ωB97M-V//r²SCAN+rVV10 run on amorphous Al₂O₃ film surface with an areal OH density of 7.2/nm², reaction [C6H6N]* + GaCl3 → Cl* + [C6H6N]GaCl2 at a full inhibitor layer of aniline (bound by aniline + OH* → C6H6N* + H2O; 4.5 per nm²), in-plane cell area 1.11 nm² (remark: not checked against measurements; an unconfirmed saddle; one patch of a glass that a learned potential made; the slab has a lower form) finished: apparent activation energy relative to the separated reactants = 0.89 eV, activation barrier relative to the adsorbed state = 1.46 eV
rev-vdW-DF2//r²SCAN+rVV10 run on clean copper (111) surface, reaction NiCp2 → C10H9Ni* + H* (by C-H scission; NiCp2 = bis(cyclopentadienyl)nickel) at a full inhibitor layer of aniline (bound by aniline → C6H6N* + ½ H2; 5.4 per nm²), in-plane cell area 1.48 nm² (remark: not checked against measurements; a surface atom is drawn up, over an unknown barrier; from a constrained structure, not a true saddle; its electronic state is in doubt) finished: apparent activation energy relative to the separated reactants = 2.48 eV, activation barrier relative to the adsorbed state = 2.85 eV, shift of the transition-state energy by the inhibitor, inhibited less uninhibited surface, each at its best site = 2.35 eV
r²SCAN+rVV10 run on non-crystalline Si₃N₄ with 4.3 surface NH₂ and 4.3 surface NH per square nanometer, reaction [C8H18O3P]* + Ru(tmm)(CO)3 → [C8H18O3P]Ru(tmm)(CO)2* + CO (Ru(tmm)(CO)3 = tricarbonyl(trimethylenemethane)ruthenium) at a full inhibitor layer of octylphosphonic acid (bound by OctPO3H2 + NH2* → PC8H18O3* + NH3; 4.3 per nm²), less one molecule per cell,, in-plane cell area 1.16 nm² (remark: not checked against measurements; a lower path may exist; a structure isn't fully relaxed; energies may be too low, as the slab itself rearranged; from a constrained structure, not a true saddle; its edge-sharing tetrahedra may be unusually reactive; one patch of a glass that a learned potential made; the reference layer relaxed to a lower form; the slab has a lower form) finished: apparent activation energy relative to the separated reactants = 4.46 eV, activation barrier relative to the adsorbed state = 5.16 eV
r²SCAN+rVV10 run on clean TiN (100) facet, reaction [C6H6N]* + Ru(cymene)(chd) → [C6H6N]Ru(cymene)* + chd (Ru(cymene)(chd) = (1,3-cyclohexadiene)(p-cymene)ruthenium) at a full inhibitor layer of aniline (bound by aniline → C6H6N* + ½ H2; 4.5 per nm²), in-plane cell area 1.78 nm² (remark: not checked against measurements; from a constrained structure, not a true saddle) finished: apparent activation energy relative to the separated reactants = 5.77 eV, activation barrier relative to the adsorbed state = 6.39 eV
r²SCAN+rVV10 run on bare W(110), reaction [C4H9S]* + MoCl5 → Cl* + [C4H9S]MoCl4 at a full inhibitor layer of butanethiol (bound by BuSH → C4H9S* + ½ H2; 6.1 per nm²), 1.48 nm² cell (remark: not checked against measurements; the top may be a constrained point on the way into the layer) finished: apparent activation energy relative to the separated reactants = 1.08 eV
r²SCAN+rVV10 run on clean ruthenium (0001) surface, reaction [C6H5FN]* + Ru(tmm)(CO)3 → [C6H5FN]Ru(tmm)(CO)2* + CO (Ru(tmm)(CO)3 = tricarbonyl(trimethylenemethane)ruthenium) at a full inhibitor layer of FC6H4NH2 (bound by FC6H4NH2 → C6H5NF* + ½ H2; 2.5 per nm²), in-plane cell area 1.57 nm² (remark: not checked against measurements; an unconfirmed saddle) finished: apparent activation energy relative to the separated reactants = 0.89 eV, activation barrier relative to the adsorbed state = 1.60 eV
optB88-vdW//r²SCAN+rVV10 run on wurtzite CoO(0001) with 5.7 bridging OH per nm² (a model of cobalt's native oxide), reaction [C6H6N]* + Ru(tmm)(CO)3 → [C6H6N]Ru(tmm)(CO)2* + CO (Ru(tmm)(CO)3 = tricarbonyl(trimethylenemethane)ruthenium) at a full inhibitor layer of aniline (bound by aniline + OH* → C6H6N* + H2O; 3.6 per nm²), less one molecule per cell,, 1.40 nm² cell (remark: not checked against measurements; a higher saddle may lie on the way; from a constrained structure, not a true saddle; the constraint may raise the top; this method nearly closes the oxide's gap) finished: apparent activation energy relative to the separated reactants = 2.85 eV, activation barrier relative to the adsorbed state = 3.65 eV
optB88-vdW//r²SCAN+rVV10 run on bare CoSi2(111), ending in a Si-Co-Si trilayer, reaction Hf(NMe2)4 → C8H23HfN4* + H* (by C-H scission; Hf(NMe2)4 = tetrakis(dimethylamido)hafnium) at a full inhibitor layer of (dimethylamino)trimethylsilane (bound by SiMe3(NMe2) → SiC5H14N* + H*; 2.7 per nm²), 1.10 nm² cell (remark: not checked against measurements; from a constrained structure, not a true saddle) finished: apparent activation energy relative to the separated reactants = 3.06 eV, activation barrier relative to the adsorbed state = 4.05 eV, shift of the transition-state energy by the inhibitor, inhibited less uninhibited surface, each at its best site = 4.84 eV
ωB97M-V//r²SCAN+rVV10 run on amorphous SiO2 with 4.1 OH per nm², reaction CCTBA → Co2(CO)5(C6H10)* + CO (CCTBA = dicobalt hexacarbonyl tert-butylacetylene), 1.45 nm² cell (remark: r2SCAN+rVV10 missed its lab check on barriers; an approximate top, which may be no true saddle; an unconfirmed saddle; its electronic state is in doubt; one patch of a glass that a learned potential made; the saddle may be that of another motion; the slab has a lower form) finished: apparent activation energy relative to the separated reactants = 0.32 eV
rev-vdW-DF2//r²SCAN+rVV10 run on bare c-TaN(100) (distorted), reaction MoCl5 → MoCl4* + Cl* at a full inhibitor layer of (dimethylamino)trimethylsilane (bound by SiMe3(NMe2) → SiC5H14N* + ½ H2; 1.9 per nm²), less one molecule per cell,, in-plane cell area 1.54 nm² (remark: not checked against measurements; its electronic state is in doubt; the ideal slab's distortion is peculiar to this cell) finished: apparent activation energy relative to the separated reactants = -6.23 eV, activation barrier relative to the adsorbed state = 0.75 eV, shift of the transition-state energy by the inhibitor, inhibited less uninhibited surface, each at its best site = 0.36 eV, E(adsorbed products) − E(separated reactants) = -7.06 eV
rev-vdW-DF2//r²SCAN+rVV10 run on amorphous HfO₂ film surface with an areal OH density of 6.7/nm², reaction GaCl3 → GaCl2* + Cl* at a full inhibitor layer of aniline (bound by aniline + OH* → C6H6N* + H2O; 4.2 per nm²), in-plane cell area 1.19 nm² (remark: not checked against measurements; from a constrained structure, not a true saddle; one patch of a glass that a learned potential made; the constraint may raise the top) finished: apparent activation energy relative to the separated reactants = 0.26 eV, activation barrier relative to the adsorbed state = 1.22 eV, shift of the transition-state energy by the inhibitor, inhibited less uninhibited surface, each at its best site = 1.62 eV
rev-vdW-DF2//r²SCAN+rVV10 run on Mo(110)-(2×1)-O (0.5 ML, threefold hollow sites), reaction Ru(EtCp)2 → C14H17Ru* + H* (by C-H scission, on the surface's metal atoms; Ru(EtCp)2 = bis(ethylcyclopentadienyl)ruthenium) at a full inhibitor layer of aniline (bound by aniline → C6H6N* + ½ H2; 3.9 per nm²), less one molecule per cell,, in-plane cell area 1.82 nm² (remark: not checked against measurements) finished: apparent activation energy relative to the separated reactants = 0.88 eV, activation barrier relative to the adsorbed state = 1.49 eV, shift of the transition-state energy by the inhibitor, inhibited less uninhibited surface, each at its best site = 1.10 eV, E(adsorbed products) − E(separated reactants) = 0.15 eV
optB88-vdW//r²SCAN+rVV10 run on bare W-terminated WC(0001), reaction Ru(tmm)(CO)3 → Ru(tmm)(CO)2* + CO* (Ru(tmm)(CO)3 = tricarbonyl(trimethylenemethane)ruthenium) at a full inhibitor layer of aniline (bound by aniline → C6H6N* + ½ H2; 3.4 per nm²), less one molecule per cell,, in-plane cell area 0.88 nm² (remark: not checked against measurements; a higher saddle may lie on the way; a spectator ligand has slipped on or left its metal; the layer has a lower form) finished: apparent activation energy relative to the separated reactants = -1.23 eV, activation barrier relative to the adsorbed state = 0.47 eV, shift of the transition-state energy by the inhibitor, inhibited less uninhibited surface, each at its best site = 3.99 eV
rev-vdW-DF2//r²SCAN+rVV10 run on Si0.5Ge0.5(100), with OH on each dimer's Si and H on its Ge, on alternate sides of the row, reaction O-[C3H9Si]* + MoCl5 → O-MoCl4* + [C3H9Si]Cl at a full inhibitor layer of (dimethylamino)trimethylsilane (bound by SiMe3(NMe2) + H* → SiC3H9* + C2H7N; 3.3 per nm²), less one molecule per cell,, 1.22 nm² cell (remark: not checked against measurements; an electron may have moved between the precursor and the surface; one random arrangement of the alloy) finished: apparent activation energy relative to the separated reactants = 1.32 eV, activation barrier relative to the adsorbed state = 2.32 eV
r²SCAN+rVV10 run on hydroxylated m-ZrO₂(1̄11) with 4.5 × 10¹⁴ bridging OH/cm², reaction Ru(acac)2(CO)2 → RuC12H14O6* (in which its C bonds to the surface's O; Ru(acac)2(CO)2 = bis(acetylacetonato)dicarbonylruthenium), in-plane cell area 1.33 nm² (remark: this method missed its lab check on barriers; the saddle may be that of another motion) finished: apparent activation energy relative to the separated reactants = 0.61 eV
r²SCAN+rVV10 run on hydroxylated wurtzite ZnO(0001) (5.6 bridging OH/nm²), reaction O-H* + Hf(NMe2)4 → O-Hf(NMe2)3* + HNMe2 (Hf(NMe2)4 = tetrakis(dimethylamido)hafnium) at a full inhibitor layer of (dimethylamino)trimethylsilane (bound by SiMe3(NMe2) + H* → SiC3H9* + C2H7N; 2.8 per nm²), less one molecule per cell,, in-plane cell area 1.44 nm² (remark: not checked against measurements; other bonds change too; the polar slab has an unscreened field) finished: apparent activation energy relative to the separated reactants = -1.33 eV, activation barrier relative to the adsorbed state = 0.61 eV, shift of the transition-state energy by the inhibitor, inhibited less uninhibited surface, each at its best site = 1.69 eV, E(adsorbed products) − E(separated reactants) = -1.69 eV, energy of the separated products relative to the separated reactants = -1.29 eV